Computed values

Formula & Symmetry & System & Theory & Remark & Result \\
\hline
solid Ti(C7H9N)Br4 (C7H9N has SMILES Cc1cccc(C)n1) & - & molecular crystal, space group C2, 2 formula units per primitive cell & rev-vdW-DF2 & this method missed its lab check on differences between like compounds; this functional's sublimation energies depend on the pseudopotentials & energy of sublimation in the static-lattice approximation 119.9 kJ/mol; molar sublimation enthalpy Δ_subH_m(298 K) 115.6 kJ/mol; cohesive energy of the crystal relative to unrelaxed molecules 122.1 kJ/mol; molecular relaxation energy (gas-phase minimum minus isolated molecule at its crystal geometry) -2.3 kJ/mol \\
neutral Li atom interacting with a neutral Si atom in vacuum & - & lowest electronic state found, relative to the separate atoms & scalar-relativistic ωB97M-V & not checked against measurements & potential energy of interaction with the atoms 0.6 Å apart 90.56 eV; potential energy of interaction with the atoms 0.7 Å apart 54.79 eV; potential energy of interaction with the atoms 0.8 Å apart 34.73 eV; potential energy of interaction with the atoms 0.9 Å apart 23.10 eV; potential energy of interaction with the atoms 1 Å apart 16.00 eV; potential energy of interaction with the atoms 1.1 Å apart 11.40 eV \\
CHCCHCHCCH on W(110) & - & - & RPBE//rev-vdW-DF2 & the same calculation in rev-vdW-DF2 missed its lab check & energy of adsorption (negative = exothermic) -7.05 eV; ΔE$_{form}$ (ref. CH$_4$(g) and H$_2$(g)) 4.73 eV \\
reaction Ru(acac)3* → Ru(acac)2* + acac* on Ru(0001) precovered with 0.6 acac per nm² & - & 1.59 nm² cell, acac: acetylacetonate & RPBE//rev-vdW-DF2 & the barrier may be too high, as the path starts above the reactants' lowest state; DFT didn't follow the whole path; the clean surface's value is doubtful & TS energy shift, covered minus clean surface, gas-referenced 0.39 eV \\
gaseous CoCl2(PMe3) & - & name: dichloro(trimethylphosphine)cobalt & PBE0-D3(BJ)//ωB97X-D3(BJ) & the doublet is spin-contaminated, so the true gap may differ much & electronic energy of the doublet relative to the quartet 0.46 eV \\
5-layer stack of WSe2 in AbA CaC AbA BaB AcA stacking & - & sites lettered from the bottom, anions in capitals & r2SCAN+rVV10 & not checked against measurements & CBM energy at 0.53 of the distance from Γ to K, referenced to the top-surface vacuum level -3.885 eV; layer 1 character of the conduction-band minimum (bottom layer = 1) 9 %; layer 2 character of the conduction-band minimum (bottom layer = 1) 30 %; layer 3 character of the conduction-band minimum (bottom layer = 1) 32 %; layer 4 character of the conduction-band minimum (bottom layer = 1) 23 %; layer 5 character of the conduction-band minimum (bottom layer = 1) 5 % \\
the reaction CH3OH* → CH3O* + H* on Si-terminated CoSi2(111) & - & - & harmonic transition-state theory on r2SCAN+rVV10//rev-vdW-DF2 & the same calculation in rev-vdW-DF2 missed its lab check on barriers & 200 °C forward rate constant, log10(k/s⁻¹) 10.6; 300 °C forward rate constant, log10(k/s⁻¹) 10.9; 400 °C forward rate constant, log10(k/s⁻¹) 11.2; log₁₀(k_−1/s⁻¹), reverse step, per site with θ = 1 for each reacting adsorbate, T = 300 °C 3.3; log10 of the fraction of gas-phase collisions with the surface that lead to reaction at 300 °C -0.1 \\
4H-carborundum & - & $\mathrm{N_{C}}$–$\mathrm{O_{i}}$ pair, 4H polytype, charge 0, spin 1/2, on the quasi-cubic site of C, about Cs symmetry, nucleus: O with 1 C at 1.41 Å and 2 Si at 1.62 to 2.07 Å, part of the defect, 1.62 Å from the atom with the most spin & DFT-HSE06 & this charge is never the stable one & isotropic ¹⁷O HFCC -15.9 MHz; uniaxial hyperfine constant b of the oxygen-17 nucleus (A∥ = a + 2b) -0.23 MHz; e²qQ/h for ¹⁷O -8.82 MHz; η 0.38; N↑ − N↓ in the atom's Voronoi cell 0.006 electrons; l = 0 projected spin population in the atom's PAW sphere 0.002 electrons \\
PdP3 & Im-3 & - & optB88-vdW//rev-vdW-DF2 & not checked against measurements; counts from a falsely ferromagnetic state of an element & ΔG$_f$ at T = 200 °C (harmonic, reference states: solid Pd, black P) -0.238 eV atom⁻¹; ΔG$_f$ at T = 300 °C (harmonic, reference states: solid Pd, black P) -0.236 eV atom⁻¹; ΔG$_f$ at T = 400 °C (harmonic, reference states: solid Pd, black P) -0.233 eV atom⁻¹ \\
monoclinic hafnium dioxide & P2$_1$/c & $\mathrm{Mo_{i}}$ center, net spin 1 μB at charge +5 and 2 μB at charge +4 & DFT-r2SCAN & the spin is unsure; an unsure charge correction; the host also self-traps holes; such barriers missed their lab check, and real ones can be far lower & height of the crossing point above the initial-state minimum in the configuration coordinate diagram, hole capture at q = +4 0.01 eV; Marcus barrier for hole capture in charge state +4 0.01 eV \\
2H-MoS2 & P63/mmc & Cr on Mo's site, with the pure elements as reservoirs & r2SCAN+rVV10 with HSE06 band edges & not checked against measurements & formation energy for E$_F$ in the middle of the band gap 1.16 eV; stable charge state q at midgap E$_F$ 0.00 e \\
α-cristobalite SiO2(101) with 4.9 single silanols per nm² & - & Si atom (in C2H8NOSi; bonded to H, O and N, and to O of the surface) of the adsorbed product of the step O-SiH(NMe2)2* + H2O → O-SiH(NMe2)(OH)* + HNMe2 (earlier: SiH(NMe2)3 binds at O-H and loses NMe2 as HNMe2), coverage 0.61 per nm² & PBEsol ΔSCF on r2SCAN+rVV10 geometries & its lab check passed, but had no case like this; the product may have lower forms & BE(Si 2p3/2) relative to E$_{vac}$ of the surface prior to adsorption (single-line experimental calibration) 107.42 eV; binding energy offset of the silicon 2p3/2 photoemission peak from the substrate's own peak -0.98 eV \\
bond-breaking step that turns adsorbed AlHBr$_2$ into adsorbed AlBr$_2$ plus hydrogen adatom on Al/Sc-terminated Al$_3$Sc(111) & - & - & rev-vdW-DF2 & - & d(Al–H) at the transition state for the bond being cleaved 1.90 Å; absolute value of the transition-state imaginary frequency, frozen slab 26 1/cm; net Bader charge on the adsorbate in the activated complex -1.12 e; ΔE$_{ZPE}$‡ for the forward reaction -0.04 eV \\
skutterudite rhodium triphosphide & - & r2SCAN structure & DFT-HSE06 & its Fermi surface is small, so slight doping could change this greatly & ρ₀λ product (constant mean free path approximation) 1040 ×10⁻¹⁶ Ω m² \\
AlH(CH$_3$)* → Al(CH$_3$)* + H* on the Al-terminated Al$_3$Ti(110) surface & - & - & harmonic transition-state theory on RPBE//rev-vdW-DF2 & - & 200 °C forward rate constant, log10(k/s⁻¹) 9.9; 300 °C forward rate constant, log10(k/s⁻¹) 10.5; 400 °C forward rate constant, log10(k/s⁻¹) 11.0; log₁₀(k_−1/s⁻¹), reverse step, per site with θ = 1 for each reacting adsorbate, T = 300 °C 10.9 \\
zinc-blende SiGe & F$\bar{4}$3m & $\mathrm{Ga_{Si}}$–$\mathrm{V_{Si}}$ pair, an ordered alloy, net spin 0 μB at charge +1 and 1 μB at charge 0 & DFT-r2SCAN & the same atoms are lower as another defect; one charge would lose its carrier to a band; such energies were too low in their lab check & vertical photoluminescence energy for electron capture at charge +1 0.76 eV \\
Ti2InC & P63/mmc & - & PBEsol + Boltzmann transport & the same calculation in r2SCAN missed its lab check & electron-phonon resistivity at 295 K along [100] 8.22 micro-ohm cm; phonon-limited electrical resistivity along c at 295 K 38.7 micro-ohm cm; phonon-limited electrical resistivity at 295 K, averaged over directions 11.1 micro-ohm cm \\
the gas-phase dissociation SiBr(NMe2)2 → SiBr(NMe2) + NMe2 & - & - & r2SCAN-D4//ωB97X-D3(BJ) & not checked against measurements & dissociation energy at 0 K 1.98 eV \\
a-In–Ga–Zn–O with cation ratio In:Ga:Zn = 1:1:2 & - & Zn atom (bonded to 4 O; to 5 O without the defect; 2.39 Å from the defect) at an O vacancy holding one H (charge +1; as H on metal; the missing O was bonded to 1 In, 1 Ga and 2 Zn; nearest metals In at 2.0 Å, Zn at 2.3 Å, Zn at 2.4 Å, Ga at 2.7 Å and Zn at 3.5 Å) & DFT-r2SCAN & such values missed their lab check; a learned potential made the glass; includes a lasting rearrangement of the glass & electric quadrupole interaction constant C_Q(⁶⁷Zn) -21.0 MHz; quadrupole asymmetry parameter η 0.31 \\
amorphous InGaZnO4 & - & O atom (bonded to 2 In, 1 Ga and 1 Zn at 1.91 to 2.41 Å), defect-free, quenched sample 3 & DFT-r2SCAN & such values missed their lab check; a learned potential made the glass & ¹⁷O quadrupole coupling constant (C_Q) -2.24 MHz; quadrupole asymmetry parameter η 0.73 \\
the gas-phase dissociative ionization e⁻ + BCl(AsH3) → B(AsH3) + Cl⁺ + 2 e⁻ & - & - & ωB97M-V//ωB97X-D3(BJ) & not checked against measurements; the neutral has a lower form & 0 K thermochemical threshold energy 18.16 eV \\
tmeda adsorbed on Si-terminated NiSi2(111) & - & tmeda: tetramethylethylenediamine & detailed balance with unit sticking on r2SCAN+rVV10//rev-vdW-DF2 & the same calculation in rev-vdW-DF2 missed its lab check on binding energies & base-10 logarithm of the desorption rate constant in s⁻¹ at 200 °C 1.9; base-10 logarithm of the desorption rate constant in s⁻¹ at 300 °C 4.8; base-10 logarithm of the desorption rate constant in s⁻¹ at 400 °C 6.9 \\
neutral P atom interacting with a neutral Sn atom in vacuum & - & lowest electronic state found, relative to the separate atoms & scalar-relativistic LDA & not checked against measurements & potential energy of interaction with the atoms 0.6 Å apart 809.5 eV; potential energy of interaction with the atoms 0.7 Å apart 491.9 eV; potential energy of interaction with the atoms 0.8 Å apart 295.5 eV; potential energy of interaction with the atoms 0.9 Å apart 181.1 eV; potential energy of interaction with the atoms 1 Å apart 114.5 eV; potential energy of interaction with the atoms 1.1 Å apart 74.21 eV \\
Lu$_3$Ni$_6$Si$_2$ & Im$\bar{3}$m & r2SCAN structure & LAK & - & v$_F$ (Fermi-surface average) 2.53 ×10⁵ m/s \\
gaseous SiMe2(NEt2) & - & name: (diethylamido)dimethylsilicon & ωB97M-V//ωB97X-D3(BJ) & - & energy of the relaxed cation relative to the cation at the neutral geometry -1.07 eV; anion relaxation energy (E$_{relaxed}$ − E$_{neutral}$ geometry) -0.68 eV \\
Ru_i in amorphous Ta$_2$O$_5$ & - & mean over cells' lowest sites & DFT-r2SCAN & not checked against measurements; a learned potential made the glass; charge or spin leaves the guest in some cells & (0/-1) CTL above the VBM 3.61 eV \\
amorphous In-Ga-Zn oxide (In:Ga:Zn = 4:1:1) & - & O atom (bonded to 2 In and 1 Ga; 2.68 Å from the defect) at an O vacancy holding one H (charge -1; as H on metal; the missing O was bonded to 1 In and 2 Ga; nearest metals Zn at 1.7 Å, In at 1.8 Å, In at 2.3 Å, In at 2.4 Å and Ga at 3.5 Å) & DFT-r2SCAN & not checked against measurements; a learned potential made the glass; metals trap two of the electrons, and in HSE06 such forms are almost never as stable as charge +1; without the cell's charged background, about 0.2 eV higher per unit of positive charge; with the core hole its sign may differ & O 1s BE shift (initial state only) vs. mean O BE of the defect-free film -0.55 eV; initial-state oxygen 1s core-electron binding energy minus that of the same atom without the defect -0.21 eV \\
Mo & Im-3m & Cu on Mo's site at the 1/2⟨111⟩ edge dislocation, Burgers vector 1/2⟨111⟩, line along ⟨112⟩, glide plane (110), one defect per 7.7 Å of line & DFT-PBEsol & the same calculation in r2SCAN missed its lab check in other metals & segregation energy to the dislocation, sign chosen so that positive means attraction 1.16 eV \\
θ-aluminium oxide & C2/m & $\mathrm{N_{O}}$ center, charge 0, spin 1/2, on the O site with 3 Al at a mean 1.79 Å, about Cs symmetry, nucleus: O with 3 Al at 1.75 to 1.87 Å, 2.85 Å from the atom with the most spin, mean of 2 alike & DFT-HSE06 & - & ¹⁷O principal hyperfine coupling constant (smallest in magnitude) 0.11 MHz; intermediate-magnitude principal value of the ¹⁷O hyperfine tensor 0.13 MHz; principal component of A(¹⁷O) with the largest absolute value -6.68 MHz; core-polarization contribution to the ¹⁷O isotropic hyperfine coupling constant 1.57 MHz \\
cubic boron monoarsenide & - & $\mathrm{Co_{i}}$ center & DFT-HSE06 & a lower state may be missing; less sure for a partly filled d or f shell; this method missed its lab check & (+1/0) CTL above the VBM 1.21 eV; (+1/0) CTL below the CBM 0.62 eV \\
H_i defect in amorphous In-Ga-Zn oxide, cation ratio In:Ga:Zn = 5:1:6 & - & 162-atom sample no. 1 & DFT-r2SCAN & a learned potential made the glass; not checked against measurements; the RPA puts such levels lower in energy; the trap may ionise in a larger cell & E$_C$ − ε(+1/-1) with each charge state at its lowest-energy site -1.00 eV \\
amorphous Si3N4 with 4.3 NH2 and 4.3 NH per nm², carrying the product of RuO4 → RuO4* (with new covalent bonds) & - & reaction RuO2(μ-O)2* + H2 → (RuO2(μ-O)2·H2)* (with its H-H bond parted), 1.16 nm² cell, gas at 10 Pa & transition-state theory on r2SCAN+rVV10 & not checked against measurements; a spin crossing wasn't calculated; its edge-sharing tetrahedra may be unusually reactive; one patch of a glass that a learned potential made; the precursor's own reaction is doubtful; the slab has a lower form & log10(net TOF / s⁻¹) at 150 °C, without competing reactions -5.6; log10(net TOF / s⁻¹) at 250 °C, without competing reactions -4.1; log10(net TOF / s⁻¹) at 350 °C, without competing reactions -3.0; log10(net TOF / s⁻¹) at 450 °C, without competing reactions -2.3 \\